Calculated properties

We ran PET-OMat-S (machine-learned potential) on InGaAl2P4 in Pm (Pm order with 46% unlike pairs) and found that its V/N is 22.1 Å3/atom.

We ran r2SCAN on 2H-germanium (+1.5% biaxial strain in the (0001) plane, other dimensions held) and found that its energy difference ΔE with respect to the unstrained lattice is 5.846 meV atom⁻¹ and its average in-plane stress (tensile positive) is 2.638 GPa.